First-principles data

Compound & Space group & Case & Method & Remark & Result \\
\hline
ZrIBr2 & Amm2 & substitutional S impurity at the Br site (S(Br)) (site 1 of 3), substitution level 1/16 & r2SCAN+D3(BJ) & - & lattice constant a 6.336 Å; lattice constant b 12.45 Å; lattice constant c 6.889 Å; mean distance from the doped site to its 2 nearest neighbours 2.437 Å; change in volume per atom -1.424 % \\
Zr5Ti3N8 & P2/m & neutral Ti-on-Zr antisite (site 3 of 3), 32-atom cell & HSE & - & density of states within about 0.4 eV of the Fermi level 0.320 states/eV per atom \\
AlY2 (010) & Pnma & film thickness 5.1 Å & r²SCAN & - & mean distance to the nearest neighbour 3.095 Å; distance between the film's outermost nuclei 3.185 Å; shortest distance between two atoms 3.060 Å \\
MnSrSb2 (101) & P4/nmm & film thickness 12.2 Å & LDA & not the ground state & density of states within about 0.2 eV of the Fermi level 0.624 states/eV per atom; spin polarisation near the Fermi level -7.03 %; largest spin moment on one atom 2.776 μB \\
Pb5S4Se (110) & I4/m & film thickness 13.3 Å & HSE12 & - & ionization potential 5.0 eV \\
AgPd2S3 & P-3m1 & neutral S vacancy (V(S)), 36-atom supercell, referenced to the pure elements & MACE-MPA-0+D3(BJ) (machine-learned potential) & - & formation energy 1.6 eV \\
Ni4MgP2 (11-20) & R-3m & film thickness 7.5 Å & r²SCAN & - & density of states within about 0.2 eV of the Fermi level 0.688 states/eV per atom \\
U2Cs2O6BrCl & Pm & - & r²SCAN & - & density 5.539 g/cm³; mean distance to the nearest neighbour 2.287 Å; lattice constant a 7.816 Å; lattice constant b 4.163 Å; lattice constant c 9.104 Å; β of the conventional cell 105.3 ° \\